DFT results

SrMgMn<sub>3</sub>Te<sub>5</sub> (C222<sub>1</sub>, #20)
functional: a study of an altermagnet's splitting in HSE06 (with r2SCAN's k-mesh correction)
remark: from a coarse k-mesh
average altermagnetic spin splitting (HSE06): 0.070 eV